First-principles data

## BeGa<sub>2</sub>SnAs<sub>4</sub> (#82)
DFT-r2SCAN results
net magnetic moment μ: 0.00 μ_B/atom